Within ωB97M-V/SMD//B3LYP-D4, the aqueous-phase reaction of HF2⁻ with the hydrogen-terminated Si10 cage that cleaves the SiH-Si bond at a corner representing the (111) surface (3 added explicit waters, c(etchant) = 1 mol/L, along the associative path) (remark: this method missed its lab check) is found to have a Gibbs energy of the reactant complex relative to the separated reactants (25 °C) of 29.4 kJ/mol, a Gibbs energy of the first transition state relative to the separated reactants (Si-F forms and 2 H transfers, 25 °C) of 72.2 kJ/mol, a Gibbs energy of the intermediate relative to the separated reactants (adduct, 25 °C) of 61.7 kJ/mol, a Gibbs energy of the second transition state relative to the separated reactants (Si-Si breaks and H transfer, 25 °C) of 112.8 kJ/mol and a Gibbs energy of the product complex relative to the separated reactants (25 °C) of -43.2 kJ/mol.
the aqueous oxidation of the Si-Si bond of SiH2(OH)-SiH2PH2 (a cluster model of phosphorus-doped silicon) by H2O2 (3 extra explicit H2O, [etchant] = 1 M, multistep oxidation pathway) was studied in r2SCAN-D4/SMD//B3LYP-D4 (remark: this method missed its lab check), where its Gibbs energy of the reactant complex relative to the separated reactants (25 °C) equals 19.2 kJ/mol, its Gibbs energy of the first intermediate relative to the separated reactants (adduct, 25 °C) equals 63.1 kJ/mol, its Gibbs energy of the second transition state relative to the separated reactants (2 H transfers, 25 °C) equals 67.8 kJ/mol, its Gibbs energy of the second intermediate relative to the separated reactants (adduct, 25 °C) equals 42.2 kJ/mol, its Gibbs energy of the third transition state relative to the separated reactants (Si-O forms, Si-Si breaks, O-O breaks and 3 H transfers, 25 °C) equals 49.5 kJ/mol and its Gibbs energy of the product complex relative to the separated reactants (25 °C) equals -512.1 kJ/mol.